Computed values

Within r²SCAN ΔSCF, an O atom (neighbours Zn at 2.07 Å (which has 4 O), Zn at 2.07 Å (4 O), In at 2.09 Å (4 O), In at 2.21 Å (5 O); 2.73 Å from the defect) at an O vacancy (charge +2; the missing O was bonded to 2 In, 1 Ga and 1 Zn; nearest metals Zn at 1.9 Å, Ga at 2.0 Å, In at 2.3 Å, In at 3.1 Å and In at 3.6 Å) in low-density amorphous InGaZnO4 (5.24 g/cm³) (remark: not checked against measurements; a learned potential made the glass; includes a lasting rearrangement of the glass; without the cell's charged background, about 0.2 eV higher per unit of positive charge) is found to have an O 1s chemical shift in binding energy, referenced to the average of all O sites in the defect-free film of -0.13 eV.